Crystal, Symmetry, Theory, Result
Zn2CoTa2O8, C2/c, r²SCAN, "κ-weighted median phonon MFP (r2SCAN, BTE, 300 K) 41.9 nm; 4ph scattering rate Γ_4ph normalised by the total rate for heat-carrying modes at room temperature (BTE with r2SCAN force constants) 7.7 %"
TiThO4 (001), "I41/a, tetragonal", r²SCAN, ionization energy 7.0 eV
Pt2ThLi4, "P42/mnm, tetragonal", r²SCAN, crystallographic density D_x 8.81 g/cc; energy relative to the most stable decomposition products 10 meV per atom; cohesive energy 4.01 eV/atom; density of states at the Fermi level 0.44 per eV per atom
CuIr4, "R-3m, rhombohedral", r²SCAN, ΔH_f 0.0 eV/atom